Calculated properties

r²SCAN+SOC gives the (110) surface of Li2MgIn [Fm-3m] (7.0 Å film) an electron work function of 3.73 eV.
hybrid DFT (HSE06) predicts that the neutral La vacancy (next to 2 Ge, 1 P and 3 Te) in La6GeP2Te3 [P-1] (36-atom supercell, elemental reference states) (remark: doubtful: it includes the strain energy of another functional's geometry) has a ΔEf of 4.30 eV.
PET-OMAD-S (machine-learned potential) gives LaCu2InGe [P4/nmm] a Hill shear modulus of 39.85 GPa, a Young's modulus (Voigt–Reuss–Hill average) of 103.0 GPa, an elastic modulus C11 of 127.9 GPa, an elastic modulus C12 of 59.93 GPa, an elastic modulus C13 of 59.69 GPa and an elastic modulus C33 of 129.8 GPa.
OFR2 predicts that VMnAl2 [P4/mmm] has an electronic DOS in a window of about ±0.4 eV centered on the Fermi energy of 0.661 states/eV per atom, a spin polarization around the Fermi energy of -3.01 % and a largest single-site spin moment (m_max) of 2.517 μ_B.
hybrid DFT (HSE06) predicts that Cd4Zn4S3Se5 [P3m1] has a calculated largest spacing between adjacent energy levels near the Fermi level of 1.808 eV and a calculated E_gap (HOMO-LUMO) of 1.808 eV.
DFT (r2SCAN) predicts that Cd substituting for Ag in KAg3ZrSe4 [P-43m] (16.7% Cd) has a ⟨dNN⟩ (dopant site, 4-fold coordination) of 2.786 Å and a relative variation of the volume per atom of 2.299 %.
HSEsol gives neutral antisite Pb on the Sn sublattice in a sheet of PbSnSe2 (calculated in a cell of 36 atoms) (remark: doubtful) an IP of 6.07 eV.
DFT (r2SCAN) gives the (1 0 0) facet of Fe4CoPdNi2 [I4mm] (5.4 Å thick film) an electronic DOS in a window of about ±0.2 eV centered on the Fermi energy of 0.765 states/eV per atom, a spin polarization around the Fermi energy of -54.60 % and a largest single-site spin moment (m_max) of 3.325 μ_B.
DFT-PBEsol predicts that the (1 1 0) facet of Ta2MoFe [Fm-3m] (4.4 Å thick film) has a calculated band gap of 0.00 eV.
vdW-DF2 gives MgGa2Te4 [R-3m] a formation energy per atom of -0.48 eV atom⁻¹.
Stillinger-Weber (force field) predicts that CdHg2Zn2Se5 [Imm2] has a lowest Γ-point phonon frequency excluding acoustic modes (imaginary reported as negative) of 41.17 cm-1.
HISS gives a thin film exposing the (10-10) face of Zr6PdSe2 (~13 Å thick, indexed on the ordered crystal's axes) a calculated band gap of 0.00 eV.